Relaxed structures from a DFT study of interstitial H near the interface of nitrided SiO2 on 4H-SiC(11-20)

They can include metastable forms and reference structures, such as a clean host or a free molecule. Learned potentials proposed many of the starting structures, and made any amorphous part.

A periodic cell (C136H9N24O120Si214, net moment 1 μB), relaxed in HSE06:
503
Lattice="10.6618 10.0772 0 -10.6618 10.0772 0 0.2082 1.0451 27.3764" pbc="T T T"
Si -8.03 10.246 0.617
Si 2.633 10.246 0.617
C -7.94 12.207 0.583
C 2.722 12.208 0.582
Si 0.949 2.881 0.657
Si -0.71 5.386 0.695
Si -4.463 7.816 0.731
Si 6.198 7.815 0.73
C -4.361 9.689 0.72
C 6.301 9.689 0.719
Si -2.651 10.483 0.745
Si 8.012 10.481 0.743
Si 0.949 12.959 0.657
Si -0.71 15.464 0.696
Si 4.589 5.283 0.8
Si 0.938 7.842 0.788
Si -4.401 12.93 0.804
Si 6.262 12.929 0.804
Si 4.59 15.361 0.801
Si 0.938 17.919 0.788
N -4.452 4.602 0.919
N 0.874 4.642 0.871
N -6.033 7.034 0.929
N 4.629 7.034 0.928
N -0.647 7.134 0.918
N -9.656 9.603 0.871
N 1.006 9.604 0.871
N -2.818 12.229 0.934
N 7.846 12.227 0.932
N -4.453 14.68 0.918
N 0.873 14.72 0.871
N -0.647 17.212 0.918
C 0.038 2.127 2.147
C -1.728 4.667 2.135
C -7.044 9.657 2.141
C 3.619 9.657 2.141
C 0.038 12.204 2.147
C -1.729 14.744 2.135
Si 0.075 0.237 2.186
Si -1.753 2.776 2.191
C 3.58 4.639 2.236
Si -3.498 5.283 2.214
Si 1.817 5.272 2.218
C -3.454 7.169 2.167
C 1.878 7.152 2.233
C 7.208 7.17 2.166
Si -7.013 7.75 2.223
Si -1.679 7.797 2.194
Si 3.648 7.75 2.223
C -1.7 9.699 2.168
C 8.962 9.699 2.168
Si -5.288 10.339 2.216
Si 0.075 10.315 2.186
Si 5.375 10.339 2.215
Si -7.083 12.82 2.217
Si 3.58 12.82 2.217
Si -1.753 12.854 2.192
C 3.58 14.717 2.236
Si 1.817 15.349 2.218
Si -3.498 15.36 2.213
C 1.878 17.229 2.233
Si -1.679 17.874 2.194
C -5.32 12.221 2.262
C 5.343 12.221 2.262
Si 0.916 2.75 3.732
Si -0.841 5.282 3.734
Si -4.362 7.797 3.742
Si 6.3 7.797 3.742
C -4.375 9.689 3.739
C 6.286 9.689 3.739
Si -7.944 10.294 3.72
Si -2.594 10.324 3.743
Si 2.718 10.294 3.72
Si 8.068 10.324 3.742
C -7.972 12.193 3.738
C 2.69 12.193 3.738
Si 0.916 12.828 3.732
Si -0.841 15.359 3.734
C 0.933 4.643 3.758
C -4.378 4.659 3.77
Si 4.494 5.273 3.772
C -6.142 7.173 3.778
C -0.829 7.183 3.759
C 4.52 7.173 3.777
Si 0.958 7.792 3.763
C -9.724 9.685 3.751
C 0.938 9.685 3.751
C -2.601 12.227 3.762
C 8.061 12.227 3.761
Si -4.392 12.843 3.774
Si 6.27 12.843 3.774
C -4.378 14.736 3.77
C 0.933 14.72 3.758
Si 4.494 15.35 3.773
C -0.829 17.26 3.76
Si 0.958 17.869 3.763
Si 0.059 0.238 5.29
C 0.047 2.132 5.282
Si -1.725 2.76 5.296
C -1.724 4.65 5.279
C 3.603 4.639 5.297
Si -3.497 5.282 5.297
Si 1.827 5.272 5.291
C -3.484 7.176 5.282
C 1.844 7.169 5.293
C 7.178 7.176 5.282
Si -7.041 7.795 5.297
Si -1.711 7.799 5.291
Si 3.621 7.795 5.297
C -7.048 9.685 5.27
C -1.717 9.688 5.283
C 3.614 9.685 5.27
C 8.945 9.688 5.283
Si -5.269 10.315 5.279
Si 0.059 10.316 5.29
Si 5.393 10.315 5.278
C -5.283 12.21 5.295
C 0.047 12.209 5.282
C 5.378 12.21 5.295
Si -7.064 12.826 5.281
Si -1.725 12.838 5.296
Si 3.598 12.826 5.281
C -1.724 14.727 5.279
C 3.603 14.716 5.297
Si 1.827 15.349 5.291
Si -3.497 15.36 5.297
C 1.844 17.246 5.293
Si -1.711 17.876 5.291
Si 0.939 2.756 6.819
C -4.388 4.649 6.829
C 0.941 4.644 6.826
Si -0.831 5.279 6.818
Si 4.497 5.275 6.828
C -6.156 7.172 6.831
C -0.823 7.173 6.823
C 4.506 7.172 6.831
Si -4.381 7.798 6.815
Si 0.952 7.796 6.823
Si 6.281 7.798 6.815
C -9.715 9.684 6.829
C -4.385 9.686 6.815
C 0.947 9.684 6.829
C 6.277 9.686 6.815
Si -7.941 10.315 6.816
Si -2.608 10.319 6.82
Si 2.721 10.316 6.816
Si 8.054 10.319 6.82
C -7.948 12.208 6.823
C -2.616 12.213 6.831
C 2.714 12.209 6.823
C 8.046 12.213 6.831
Si -4.393 12.837 6.826
Si 0.939 12.833 6.819
Si 6.269 12.837 6.826
C -4.388 14.726 6.829
C 0.941 14.721 6.826
Si -0.831 15.356 6.818
Si 4.497 15.353 6.828
C -0.823 17.25 6.823
Si 0.952 17.873 6.823
C -3.488 7.174 8.345
C 7.174 7.174 8.344
Si -5.275 10.319 8.348
Si 5.387 10.319 8.348
C 0.05 2.131 8.357
Si -1.726 2.757 8.366
C -1.723 4.645 8.355
C 3.606 4.646 8.36
Si -3.497 5.281 8.358
Si 1.831 5.277 8.357
C 1.842 7.171 8.351
Si -7.045 7.797 8.363
Si -1.713 7.796 8.353
Si 3.616 7.797 8.363
C -7.051 9.687 8.357
C -1.717 9.685 8.357
C 3.61 9.687 8.357
C 8.945 9.685 8.356
Si 0.058 10.316 8.37
C -5.283 12.213 8.354
C 0.05 12.208 8.357
C 5.378 12.213 8.354
Si -7.059 12.835 8.363
Si -1.726 12.834 8.366
Si 3.603 12.835 8.363
C -1.723 14.723 8.355
C 3.606 14.723 8.36
Si -3.497 15.358 8.358
Si 1.831 15.354 8.357
C 1.842 17.248 8.351
Si -1.713 17.873 8.353
Si 0.058 20.393 8.37
Si 0.932 2.752 9.896
C 0.939 4.641 9.89
C -4.388 4.65 9.892
Si -0.837 5.273 9.893
Si 4.5 5.28 9.89
C -6.148 7.176 9.898
C -0.819 7.169 9.881
C 4.514 7.176 9.898
Si -4.373 7.8 9.877
Si 0.958 7.793 9.884
Si 6.289 7.8 9.877
C -9.713 9.683 9.917
C -4.382 9.687 9.875
C 0.949 9.683 9.917
C 6.28 9.687 9.875
Si -7.938 10.315 9.902
Si -2.606 10.318 9.893
Si 2.724 10.315 9.902
Si 8.056 10.318 9.893
C -7.951 12.21 9.907
C -2.62 12.211 9.904
C 2.711 12.21 9.908
C 8.042 12.211 9.904
Si -4.396 12.839 9.884
Si 0.932 12.829 9.897
Si 6.266 12.839 9.884
C -4.388 14.727 9.892
C 0.939 14.718 9.89
Si -0.837 15.35 9.893
Si 4.5 15.357 9.89
C -0.819 17.246 9.881
Si 0.958 17.87 9.884
C 0.041 2.126 11.429
C -1.738 4.639 11.435
C 3.62 4.655 11.424
Si -3.51 5.285 11.427
Si 1.835 5.266 11.417
C -3.48 7.181 11.403
C 1.855 7.173 11.402
C 7.182 7.181 11.402
Si -7.028 7.797 11.44
Si -1.694 7.798 11.413
Si 3.634 7.797 11.439
C -7.048 9.694 11.445
C -1.719 9.69 11.431
C 3.614 9.694 11.445
C 8.942 9.69 11.431
Si -5.262 10.322 11.404
Si 5.4 10.322 11.404
C -5.281 12.223 11.412
C 0.041 12.204 11.43
C 5.381 12.223 11.412
Si -7.069 12.84 11.447
Si 3.592 12.84 11.448
C -1.738 14.716 11.435
C 3.62 14.732 11.424
Si 1.835 15.343 11.418
Si -3.51 15.362 11.427
C 1.854 17.25 11.402
Si -1.694 17.875 11.413
Si -1.742 2.744 11.452
Si 0.057 10.307 11.468
Si -1.742 12.822 11.453
Si 0.057 20.384 11.468
Si -0.816 5.283 12.941
C -0.767 7.169 12.938
C -4.364 9.691 12.94
C 6.298 9.691 12.94
Si -0.816 15.36 12.943
C -0.767 17.246 12.938
Si 0.889 2.718 12.994
C 0.931 4.622 12.959
Si 4.482 5.288 12.981
C -6.103 7.171 13.002
C 4.559 7.171 13.001
Si -4.338 7.796 12.958
Si 1 7.788 12.954
Si 6.324 7.796 12.958
Si -7.954 10.336 12.989
Si -2.587 10.297 12.997
Si 2.708 10.336 12.99
Si 8.074 10.298 12.997
C -7.997 12.22 13.025
C -2.643 12.202 13.027
C 2.665 12.22 13.026
C 8.019 12.202 13.026
Si -4.412 12.846 12.964
Si 0.889 12.795 12.995
Si 6.25 12.846 12.964
C -4.395 14.737 13.002
C 0.93 14.699 12.96
C 6.267 14.737 13.002
Si 4.481 15.365 12.982
Si 1 17.865 12.954
C 0.953 9.676 13.067
C 0.953 19.753 13.066
N 2.02 7.104 14.214
N -5.442 12.217 14.236
N 5.221 12.217 14.236
N 2.019 17.181 14.214
N -0.089 2.002 14.303
N 3.49 4.624 14.29
N -3.33 7.137 14.25
N -1.647 9.576 14.33
N 9.014 9.576 14.33
N -0.089 12.079 14.304
N 3.49 14.701 14.291
N -3.331 17.214 14.25
Si -3.416 5.382 14.445
Si 1.883 5.371 14.386
Si -1.72 7.815 14.412
Si -5.315 10.456 14.355
Si 5.348 10.457 14.355
Si 1.883 15.448 14.387
Si -3.417 15.459 14.446
Si -1.721 17.892 14.412
Si -1.668 2.766 14.516
C -1.661 4.669 14.527
Si -7.072 7.821 14.461
Si 3.591 7.822 14.46
C -7.011 9.687 14.463
C 3.652 9.687 14.463
Si -1.668 12.844 14.517
Si -7.02 12.951 14.451
Si 3.643 12.951 14.452
C -1.661 14.746 14.529
Si -0.062 10.33 14.552
Si -0.063 20.407 14.551
H -7.519 10.042 15.368
H 3.143 10.042 15.368
O -4.323 10.118 15.573
O 6.339 10.12 15.575
O 0.919 5.161 15.702
O -1.015 7.112 15.721
O 0.919 15.239 15.704
O -1.016 17.19 15.721
O -4.197 4.943 15.79
H -2.243 12.351 15.786
H 8.418 12.351 15.786
O -4.2 15.021 15.789
Si -0.678 5.505 15.893
O -6.496 7.325 15.895
O 4.17 7.327 15.893
Si -0.679 15.584 15.895
O -7.515 12.606 15.98
O 3.15 12.605 15.982
O 0.439 9.913 16.075
O 0.438 19.987 16.074
O 4.154 4.683 17.105
O 4.156 14.76 17.105
Si -4.286 10.016 17.154
Si 6.379 10.017 17.156
Si -4.929 15.132 17.206
Si 5.735 15.132 17.207
O -1.113 5.07 17.388
Si -6.039 7.595 17.416
Si 4.625 7.597 17.415
Si -7.328 13.403 17.397
Si 3.337 13.402 17.398
O -1.112 15.154 17.393
O -5.546 9.121 17.607
O 5.12 9.121 17.609
O -2.917 9.329 17.595
O 7.749 9.334 17.597
O -4.834 6.568 17.748
O 5.827 6.567 17.748
Si 0.528 9.978 17.709
Si 0.529 20.051 17.708
O -4.263 11.489 17.761
O 6.402 11.49 17.764
O 0.416 1.442 18.125
O 1.905 3.577 18.075
O 0.411 11.523 18.128
O 1.908 13.654 18.075
O -4.258 14.079 18.222
O 6.406 14.08 18.224
O -8.723 9.413 18.265
O 1.937 9.417 18.271
O 3.418 7.332 18.45
O -6.443 12.588 18.489
O 4.223 12.589 18.493
O 3.419 17.407 18.457
O -0.603 9.167 18.552
O -0.6 19.243 18.554
Si -4.837 12.649 18.695
Si 5.828 12.651 18.697
Si 0.946 2.669 19.009
Si -0.791 5.023 18.967
Si -2.15 9.293 19.006
Si 8.514 9.293 19.01
Si 0.947 12.749 19.01
Si -0.789 15.109 18.973
O 0.441 6.021 19.316
Si -7.925 8.495 19.339
Si 2.736 8.494 19.338
O 0.436 16.116 19.32
O -0.355 3.533 19.411
O -0.347 13.62 19.416
O -2.764 8.033 19.804
O -2.768 18.11 19.802
O -2.049 5.498 19.877
O -2.415 10.604 19.928
O 8.254 10.597 19.943
O -2.045 15.58 19.888
O -6.728 9.299 20.063
O 3.933 9.294 20.064
O -4.363 12.422 20.203
O 6.306 12.422 20.205
O -8.869 12.267 20.293
O 1.794 12.265 20.293
O 1.787 7.883 20.498
O 1.785 17.972 20.502
Si 0.665 6.761 20.741
Si 0.658 16.855 20.746
Si -2.229 6.858 20.758
Si -2.229 16.942 20.764
Si -3.467 11.3 20.951
Si 7.195 11.298 20.955
O -0.757 7.371 21.224
O -0.763 17.47 21.232
O -4.534 10.172 21.441
O 6.129 10.169 21.442
Si -6.111 9.785 21.468
Si 4.55 9.784 21.468
O -6.936 11.116 21.822
O 3.726 11.116 21.82
Si -8.321 11.923 21.757
Si 2.343 11.925 21.757
O 1.035 5.695 21.906
O 1.029 15.784 21.907
O -3.197 6.614 22.018
O -3.198 16.7 22.023
O -2.622 12.069 22.102
O 8.04 12.056 22.113
O -6.348 8.602 22.541
O 4.31 8.603 22.543
H -1.821 9.412 22.473
O -9.49 11.062 22.485
O 1.173 11.068 22.49
O -7.998 13.241 22.643
O 2.668 13.245 22.64
O -0.989 4.122 22.662
O -0.988 14.203 22.665
Si -2.347 3.282 23.043
Si -2.347 13.365 23.04
O -3.666 14.31 22.951
O 6.996 14.304 22.951
Si 0.179 5.154 23.174
Si 0.179 15.236 23.175
Si -3.82 5.807 23.29
Si -3.821 15.888 23.293
O -5.352 6.325 23.553
O 5.308 6.325 23.555
Si -5.721 7.898 23.846
Si 4.94 7.899 23.847
O -0.472 6.367 23.99
O -0.471 16.447 23.995
O -4.27 8.54 24.078
O 6.393 8.541 24.073
Si -9.642 10.853 24.08
Si 1.028 10.859 24.085
Si 2.322 3.394 24.206
O 1.204 4.538 24.248
Si 2.328 13.477 24.203
O 1.209 14.619 24.244
O -8.764 9.595 24.539
O 1.905 9.599 24.54
O -0.518 10.742 24.467
O 10.133 10.735 24.452
O -2.096 12.859 24.563
O 8.568 12.86 24.567
O -2.963 5.996 24.661
O -2.964 16.076 24.663
O -9.009 12.14 24.828
O 1.664 12.146 24.83
O -3.096 10.521 25.037
O 7.56 10.523 25.033
Si -1.558 6.662 25.127
O -6.663 8.236 25.131
O 4.002 8.237 25.135
O -1.774 8.259 25.073
O -7.064 13.829 25.111
O 3.604 13.836 25.109
Si -1.56 16.744 25.127
O -1.776 18.341 25.065
Si -3.229 8.934 25.218
Si 7.431 8.936 25.215
Si -1.772 11.42 25.208
Si 8.888 11.416 25.204
Si -7.818 9.18 25.779
Si 2.846 9.18 25.781
O -1.122 6.128 26.591
O -3.755 8.405 26.642
O 6.906 8.405 26.639
O -7.276 10.493 26.629
O 3.388 10.493 26.631
Si -6.619 14.072 26.641
Si 4.044 14.074 26.641
O -1.125 16.21 26.593
H 0.419 3.618 26.797
O 1.888 8.376 26.807
O -1.503 11.418 26.793
O 9.159 11.412 26.79
H 0.419 13.697 26.796
O 1.888 18.453 26.808
O 4.114 5.619 26.869
O -5.07 13.552 26.853
O 5.593 13.552 26.852
O 4.115 15.698 26.87
H -4.691 11.079 27.206
H 5.971 11.08 27.205

A periodic cell (C136H9N24O120Si214, charge -1), relaxed in HSE06:
503
Lattice="10.6618 10.0772 0 -10.6618 10.0772 0 0.2082 1.0451 27.3764" pbc="T T T"
Si -8.026 10.241 0.613
Si 2.637 10.24 0.616
C -7.936 12.203 0.583
C 2.727 12.203 0.586
Si 0.952 2.879 0.656
Si -0.707 5.385 0.694
Si -4.457 7.813 0.726
Si 6.21 7.81 0.738
C -4.354 9.688 0.716
C 6.306 9.685 0.722
Si -2.641 10.48 0.734
Si 8.016 10.478 0.742
Si 0.955 12.955 0.655
Si -0.705 15.458 0.697
Si 4.595 5.28 0.801
Si 0.944 7.839 0.791
Si -4.395 12.927 0.804
Si 6.266 12.927 0.806
Si 4.594 15.357 0.801
Si 0.944 17.914 0.788
N -4.448 4.6 0.921
N 0.877 4.639 0.873
N -6.027 7.031 0.928
N 4.639 7.03 0.932
N -0.642 7.132 0.921
N -9.652 9.598 0.871
N 1.011 9.6 0.874
N -2.812 12.225 0.931
N 7.849 12.225 0.935
N -4.447 14.677 0.922
N 0.88 14.715 0.874
N -0.642 17.206 0.92
C 0.041 2.124 2.147
C -1.725 4.665 2.136
C -7.039 9.655 2.139
C 3.622 9.655 2.144
C 0.041 12.202 2.146
C -1.725 14.741 2.138
Si 0.078 0.234 2.185
Si -1.75 2.774 2.192
C 3.583 4.638 2.237
Si -3.494 5.281 2.214
Si 1.82 5.27 2.218
C 1.882 7.15 2.237
C -3.45 7.168 2.166
C 7.213 7.167 2.177
Si -7.009 7.748 2.222
Si 3.654 7.748 2.224
Si -1.675 7.795 2.194
C -1.696 9.698 2.166
C 8.966 9.696 2.169
Si -5.282 10.337 2.211
Si 0.078 10.312 2.185
Si 5.378 10.336 2.215
Si -7.079 12.817 2.216
Si 3.583 12.817 2.217
Si -1.749 12.851 2.19
C 3.584 14.714 2.238
Si 1.822 15.346 2.219
Si -3.494 15.357 2.216
C 1.882 17.226 2.235
Si -1.675 17.871 2.196
C -5.316 12.219 2.262
C 5.346 12.219 2.265
Si 0.918 2.749 3.732
Si -0.838 5.281 3.734
Si -4.359 7.796 3.74
Si 6.303 7.795 3.747
C -4.373 9.688 3.737
C 6.289 9.688 3.74
Si -7.941 10.293 3.718
Si -2.591 10.323 3.739
Si 2.72 10.292 3.721
Si 8.07 10.323 3.742
C -7.97 12.191 3.737
C 2.692 12.191 3.739
Si 0.918 12.826 3.731
Si -0.838 15.358 3.735
C 0.935 4.642 3.759
C -4.375 4.658 3.771
Si 4.496 5.272 3.774
C -6.139 7.172 3.778
C -0.827 7.182 3.76
C 4.523 7.172 3.781
Si 0.961 7.791 3.764
C -9.721 9.684 3.75
C 0.94 9.684 3.751
C -2.599 12.225 3.76
C 8.064 12.225 3.762
Si -4.39 12.841 3.773
Si 6.272 12.841 3.775
C -4.376 14.735 3.772
C 0.936 14.719 3.76
Si 4.497 15.349 3.773
C -0.825 17.258 3.762
Si 0.962 17.868 3.764
Si 0.06 0.238 5.289
C 0.048 2.131 5.281
Si -1.724 2.76 5.296
C -1.722 4.65 5.279
C 3.604 4.639 5.298
Si -3.496 5.282 5.298
Si 1.827 5.272 5.292
C -3.483 7.176 5.281
C 1.845 7.168 5.295
C 7.179 7.176 5.286
Si -7.039 7.795 5.297
Si -1.71 7.799 5.291
Si 3.622 7.795 5.3
C -7.047 9.684 5.269
C -1.717 9.688 5.28
C 3.615 9.684 5.272
C 8.946 9.687 5.283
Si -5.268 10.315 5.277
Si 0.06 10.315 5.288
Si 5.394 10.315 5.279
C -5.283 12.209 5.294
C 0.048 12.209 5.28
C 5.379 12.21 5.295
Si -7.063 12.826 5.281
Si -1.724 12.837 5.295
Si 3.598 12.826 5.282
C -1.723 14.727 5.279
C 3.604 14.716 5.297
Si 1.828 15.349 5.292
Si -3.496 15.359 5.299
C 1.845 17.246 5.294
Si -1.71 17.876 5.293
Si 0.938 2.756 6.819
C -4.388 4.649 6.829
C 0.941 4.644 6.826
Si -0.831 5.28 6.819
Si 4.496 5.276 6.83
C -6.155 7.172 6.831
C -0.823 7.174 6.822
C 4.506 7.172 6.834
Si -4.381 7.799 6.815
Si 0.952 7.796 6.824
Si 6.281 7.798 6.818
C -9.715 9.685 6.828
C -4.385 9.687 6.813
C 0.947 9.685 6.827
C 6.277 9.687 6.815
Si -7.941 10.316 6.816
Si -2.609 10.32 6.817
Si 2.721 10.316 6.817
Si 8.053 10.319 6.82
C -7.948 12.209 6.822
C -2.617 12.214 6.828
C 2.714 12.209 6.822
C 8.045 12.214 6.83
Si -4.394 12.838 6.826
Si 0.938 12.833 6.818
Si 6.269 12.838 6.826
C -4.389 14.726 6.83
C 0.941 14.722 6.825
Si -0.832 15.357 6.819
Si 4.497 15.353 6.829
C -0.823 17.251 6.824
Si 0.952 17.873 6.824
C -3.489 7.175 8.343
C 7.172 7.175 8.346
Si -5.277 10.321 8.347
Si 5.385 10.32 8.348
C 0.049 2.133 8.355
Si -1.727 2.758 8.366
C -1.724 4.647 8.354
C 3.604 4.648 8.361
Si -3.498 5.282 8.359
Si 1.829 5.278 8.359
C 1.841 7.172 8.351
Si -7.047 7.799 8.363
Si -1.714 7.798 8.352
Si 3.615 7.799 8.368
C -7.053 9.689 8.355
C -1.719 9.687 8.352
C 3.609 9.689 8.357
C 8.943 9.687 8.355
Si 0.057 10.317 8.367
C -5.286 12.214 8.352
C 0.048 12.21 8.352
C 5.377 12.214 8.352
Si -7.061 12.836 8.364
Si -1.728 12.835 8.364
Si 3.602 12.835 8.364
C -1.725 14.724 8.354
C 3.605 14.725 8.359
Si -3.499 15.359 8.361
Si 1.829 15.355 8.357
C 1.841 17.25 8.351
Si -1.715 17.875 8.354
Si 0.056 20.394 8.369
Si 0.929 2.754 9.897
C 0.936 4.643 9.889
C -4.391 4.652 9.891
Si -0.839 5.276 9.894
Si 4.496 5.283 9.894
C -6.15 7.178 9.897
C -0.821 7.171 9.879
C 4.51 7.18 9.903
Si -4.375 7.802 9.877
Si 0.956 7.795 9.884
Si 6.285 7.802 9.88
C -9.716 9.685 9.915
C -4.386 9.69 9.872
C 0.946 9.685 9.912
C 6.277 9.69 9.873
Si -7.941 10.317 9.902
Si -2.609 10.32 9.888
Si 2.721 10.316 9.905
Si 8.053 10.32 9.893
C -7.954 12.213 9.906
C -2.624 12.214 9.899
C 2.708 12.212 9.905
C 8.039 12.213 9.902
Si -4.4 12.842 9.884
Si 0.929 12.831 9.893
Si 6.263 12.841 9.884
C -4.392 14.73 9.892
C 0.936 14.721 9.887
Si -0.84 15.353 9.893
Si 4.497 15.359 9.891
C -0.822 17.248 9.881
Si 0.955 17.872 9.884
C 0.038 2.129 11.428
C -1.741 4.641 11.433
C 3.615 4.659 11.425
Si -3.513 5.287 11.429
Si 1.831 5.27 11.42
C -3.483 7.184 11.4
C 1.85 7.176 11.4
C 7.176 7.184 11.404
Si -7.031 7.8 11.439
Si -1.697 7.802 11.412
C -7.052 9.697 11.442
C -1.724 9.694 11.421
C 3.609 9.698 11.448
C 8.939 9.693 11.429
Si -5.268 10.326 11.403
Si 5.395 10.325 11.405
C -5.287 12.227 11.409
C 0.036 12.208 11.42
C 5.377 12.226 11.409
Si -7.074 12.845 11.449
Si -1.748 12.825 11.449
Si 3.588 12.842 11.449
C -1.743 14.72 11.432
C 3.616 14.735 11.422
Si 1.831 15.346 11.417
Si -3.516 15.365 11.431
C 1.852 17.253 11.4
Si -1.699 17.878 11.413
Si -1.746 2.747 11.453
Si 3.63 7.8 11.452
Si 0.054 10.311 11.463
Si 0.054 20.387 11.467
Si -0.82 5.286 12.943
C -0.773 7.172 12.934
C -4.373 9.694 12.937
C 6.292 9.695 12.935
Si -0.825 15.365 12.942
C -0.771 17.25 12.934
Si 0.886 2.722 12.995
C 0.927 4.625 12.958
Si 4.474 5.295 12.989
C -6.108 7.173 12.999
C 4.549 7.176 13.018
Si -4.342 7.797 12.958
Si 0.994 7.793 12.955
Si 6.314 7.801 12.962
Si -7.957 10.339 12.989
Si -2.599 10.301 12.986
Si 2.704 10.339 12.999
Si 8.068 10.301 12.997
C -8 12.223 13.024
C -2.653 12.207 13.018
C 2.658 12.225 13.022
C 8.015 12.206 13.024
Si 0.883 12.802 12.987
Si 6.245 12.85 12.964
Si -4.419 12.851 12.964
C -4.403 14.741 13.004
C 0.924 14.706 12.955
C 6.262 14.74 13.002
Si 4.477 15.368 12.982
Si 0.997 17.868 12.954
C 0.945 9.683 13.056
C 0.951 19.756 13.062
N -3.338 7.136 14.248
N 2.008 7.106 14.207
N -5.445 12.219 14.234
N 5.213 12.223 14.227
N -3.334 17.222 14.246
N 2.017 17.184 14.212
N -0.093 2.003 14.3
N 3.481 4.624 14.289
N -1.665 9.579 14.307
N 9.014 9.58 14.322
N -0.105 12.093 14.281
N 3.483 14.706 14.287
Si -3.419 5.381 14.449
Si 1.876 5.378 14.391
Si -1.728 7.82 14.409
Si -5.315 10.458 14.36
Si 5.349 10.461 14.36
Si 1.876 15.452 14.386
Si -1.726 17.898 14.408
Si -1.671 2.77 14.517
C -1.664 4.672 14.524
Si -7.074 7.824 14.462
Si 3.577 7.824 14.5
C -7.013 9.689 14.462
C 3.65 9.693 14.473
Si -0.084 10.343 14.533
Si -1.679 12.852 14.509
Si -7.024 12.954 14.456
Si 3.637 12.954 14.452
C -1.675 14.755 14.525
Si -3.432 15.47 14.456
Si -0.065 20.408 14.549
H -7.523 10.044 15.367
H 3.148 10.046 15.384
O 6.385 10.158 15.548
O -4.326 10.114 15.578
O 0.91 5.159 15.7
O -1.026 7.114 15.715
O 0.907 15.244 15.697
O -1.015 17.198 15.712
O -4.188 4.932 15.796
H -2.252 12.355 15.776
H 8.416 12.353 15.784
O -4.226 15.053 15.794
Si -0.685 5.509 15.899
O -6.49 7.33 15.892
O 4.107 7.32 15.935
Si -0.69 15.591 15.89
O 0.376 9.951 16.039
O -7.519 12.6 15.98
O 3.15 12.609 15.977
O 0.438 19.979 16.064
O 4.125 4.684 17.096
Si 6.371 10.02 17.135
O 4.168 14.753 17.1
Si -4.277 10.02 17.164
Si 5.746 15.12 17.218
Si -4.969 15.18 17.213
O -1.129 5.066 17.385
Si -6.024 7.591 17.415
Si -7.34 13.402 17.4
Si 3.342 13.398 17.4
O -1.137 15.169 17.38
Si 4.529 7.639 17.487
O 5.085 9.164 17.518
O -5.538 9.118 17.611
O -2.913 9.334 17.609
O 7.73 9.32 17.596
O -4.821 6.563 17.739
Si 0.596 9.932 17.67
O 6.421 11.5 17.739
Si 0.522 20.025 17.702
O 5.772 6.606 17.753
O -4.267 11.502 17.751
O 1.983 9.227 17.976
O 0.414 1.41 18.13
O 1.884 3.55 18.066
O 1.911 13.67 18.059
O 0.535 11.471 18.154
O -4.284 14.107 18.21
O 6.405 14.073 18.244
O -8.73 9.378 18.25
O -0.574 9.181 18.532
O -6.447 12.591 18.49
O 4.229 12.58 18.487
O 3.434 17.391 18.452
O -0.611 19.21 18.531
O 3.397 7.422 18.562
Si 5.835 12.63 18.7
Si -4.838 12.671 18.683
Si 0.924 2.651 19.005
Si -0.801 5.004 18.969
Si -2.106 9.299 19.004
Si 8.505 9.272 19.001
Si 0.97 12.744 19.008
Si -0.804 15.078 18.957
O 0.445 5.961 19.321
Si -7.929 8.471 19.33
O -0.379 13.575 19.341
O 0.43 16.073 19.315
O -0.394 3.494 19.387
Si 2.707 8.72 19.464
O -2.704 8.042 19.821
O -2.758 18.085 19.798
O -2.058 5.488 19.876
O -2.396 10.609 19.927
O 8.274 10.576 19.94
O -2.05 15.549 19.887
O 4.257 9.118 20.057
O -6.743 9.286 20.058
H 2.102 9.945 20.124
O -4.346 12.435 20.187
O 6.315 12.376 20.203
O -8.889 12.265 20.298
O 1.794 12.436 20.347
O 1.781 17.938 20.487
O 1.912 7.72 20.555
Si 0.739 6.699 20.742
Si 0.658 16.817 20.735
Si -2.174 6.853 20.763
Si -2.231 16.915 20.758
Si -3.461 11.302 20.93
Si 7.231 11.282 20.97
O -0.698 7.317 21.235
O -0.759 17.43 21.232
Si -6.11 9.787 21.45
O -4.534 10.173 21.41
Si 4.65 9.741 21.458
O 6.226 10.171 21.569
O 3.791 11.083 21.716
Si 2.399 11.867 21.714
O -6.934 11.12 21.8
Si -8.323 11.921 21.752
O 1.047 5.601 21.911
O 1.046 15.755 21.897
O -3.161 6.623 22.022
O -3.191 16.678 22.026
O -2.629 12.047 22.108
O 8.092 12.074 22.094
O -6.341 8.614 22.538
O -9.48 11.048 22.489
O 1.223 11.041 22.484
O 4.336 8.649 22.621
O -0.991 14.19 22.644
O -0.99 4.115 22.702
O -7.997 13.229 22.651
O 2.763 13.154 22.661
O 6.997 14.306 22.949
Si -2.347 3.281 23.05
Si -2.343 13.349 23.034
O -3.665 14.291 22.96
Si 0.193 5.134 23.189
Si 0.197 15.195 23.16
Si -3.799 5.811 23.277
Si -3.815 15.873 23.296
O -5.332 6.335 23.541
O 5.317 6.308 23.574
Si -5.708 7.904 23.836
Si 4.957 7.886 23.875
O -0.44 6.361 24.006
O -0.432 16.402 24.007
O 6.429 8.483 24.114
O -4.261 8.552 24.075
Si -9.634 10.842 24.082
Si 1.058 10.829 24.069
Si 2.328 3.379 24.213
Si 2.362 13.418 24.189
O 1.227 14.55 24.207
O 1.2 4.51 24.283
O -0.495 10.725 24.449
O -8.769 9.575 24.544
O 1.918 9.563 24.549
O 10.141 10.74 24.456
O -2.07 12.849 24.557
O 8.536 12.845 24.578
O -2.949 5.995 24.656
O -2.938 16.05 24.66
O -8.984 12.116 24.838
O 1.691 12.103 24.846
O -3.073 10.518 25.037
Si -1.543 6.659 25.12
O -6.652 8.234 25.127
O -1.762 8.256 25.067
O 7.578 10.49 25.052
O -7.053 13.816 25.113
O 3.611 13.822 25.119
Si -1.533 16.712 25.122
O -1.737 18.312 25.073
O 4.031 8.211 25.182
Si -3.214 8.933 25.213
Si 7.469 8.903 25.234
Si -1.741 11.408 25.195
Si 8.888 11.408 25.207
Si -7.812 9.169 25.777
Si 2.862 9.16 25.788
O -1.123 6.128 26.595
O -3.745 8.404 26.638
O -7.272 10.484 26.63
O 3.397 10.479 26.642
Si -6.613 14.067 26.64
Si 4.048 14.067 26.642
O -1.113 16.187 26.598
O 6.959 8.385 26.671
H 0.42 3.615 26.798
O 1.899 8.364 26.821
O -1.485 11.415 26.788
O 9.167 11.412 26.795
H 0.427 13.694 26.794
O 1.9 18.443 26.814
O 4.12 5.613 26.873
O -5.064 13.547 26.855
O 5.598 13.548 26.858
O 4.119 15.692 26.873
H -4.684 11.076 27.201
H 5.976 11.069 27.205
